At the DFT-PBEsol level, La$_{16}$Al$_{13}$ (P$\bar{6}$2m) (along: 0 0 1) shows an ideal tensile strength σ$_{ideal}$ of 6.04 GPa and a critical tensile strain ε$_{c}$ at peak stress of 16 %.